First-principles data

BaCa2Ga2Al2 (R-3m)
functional: r2SCAN meta-GGA
mean Bader charge (Ba): 1.18 e
mean Bader charge (Ca): 1.24 e
mean Bader charge (Ga): -2.04 e
mean Bader charge (Al): 0.21 e

MnF<sub>3</sub>·3H<sub>2</sub>O (P2<sub>1</sub>/c)
functional: r2SCAN+U+rVV10
mean Bader charge (Mn): 2.03 e
mean Bader charge (O): -1.27 e
mean Bader charge (H): 0.66 e
mean Bader charge (F): -0.73 e

La2Pd3PtAl2 (P3m1)
functional: r2SCAN meta-GGA
mean Bader charge (La): 1.57 e
mean Bader charge (Pd): -1.37 e
mean Bader charge (Pt): -2.06 e
mean Bader charge (Al): 1.51 e

Mg1 O20 P4 V4 (P1)
functional: r2SCAN+U
mean Bader charge (Mg): 1.78 e
mean Bader charge (V): 2.33 e
mean Bader charge (P): 3.89 e
mean Bader charge (O): -1.33 e

Ir1 Sb2 Sr6 (P-62m)
functional: r2SCAN+rVV10
mean Bader charge (Sr): 1.23 e
mean Bader charge (Ir): -3.12 e
mean Bader charge (Sb): -2.13 e

Cl9 Mn2 Rb3 Sn1 (P-3m1)
functional: r2SCAN+U+rVV10
mean Bader charge (Rb): 0.89 e
mean Bader charge (Mn): 1.46 e
mean Bader charge (Sn): 1.36 e
mean Bader charge (Cl): -0.77 e

Ag2 Sr2 Zn15 (R-3m)
functional: r2SCAN meta-GGA
mean Bader charge (Sr): 1.32 e
mean Bader charge (Ag): -0.33 e
mean Bader charge (Zn): -0.13 e

B2 YbAu
functional: r2SCAN meta-GGA
mean Bader charge (Yb): 1.40 e
mean Bader charge (Au): -1.40 e